Computed values

## amorphous SiO2 bearing 4.1 OH groups per square nanometer, surface Si atom (bonded to 3 O, and to S of the adsorbate; 1.3 Å below the adsorbate-free surface's top heavy atom) beside adsorbed atomic S, coverage 0.69 per nm²
PBEsol ΔSCF on r²SCAN+rVV10 geometries results
remark: its lab check passed, but had no case like this; one small patch, and a learned potential made the glass; the surface is metastable, as it has a lower form; a bond of the surface opens
Si 2p3/2 XPS peak position on a binding-energy scale zeroed at the adsorbate-free surface's vacuum level and calibrated with one measured line: 108.37 eV
Si 2p3/2 CLS relative to the substrate component: -0.22 eV

## clean Si(100)-p(2×2) surface with asymmetric dimers, surface Si atom (bonded to 3 Si, and to Al of the adsorbate; 0.3 Å below the adsorbate-free surface's top heavy atom) beside reacted AlMeCl2 (split into AlCl2 (on Si) and CH3 (on Si)), coverage 0.85 per nm²
HSE06 ΔSCF on r²SCAN+rVV10 geometries results
remark: its lab check passed, but had no case like this; other products may be lower
Si 2p3/2 XPS peak position on a binding-energy scale zeroed at the adsorbate-free surface's vacuum level and calibrated with one measured line: 104.45 eV
Si 2p3/2 CLS relative to the substrate component: 0.16 eV

## bare CoSi2(111), ending in a Si-Co-Si trilayer, surface Si atom (bonded to 3 Co and 3 Si, and to O of the adsorbate; 0.1 Å below the adsorbate-free surface's top heavy atom) beside reacted EtCOOH (split into C3H5O (on Co and Si) and OH (on Si)), coverage 0.91 per nm²
RPBE ΔSCF on r²SCAN+rVV10 geometries results
remark: its lab check passed, but had no case like this; other products may be lower
BE(Si 2p3/2) relative to the Fermi edge with single-line experimental calibration: 99.78 eV
Si 2p3/2 CLS relative to the substrate component: 0.29 eV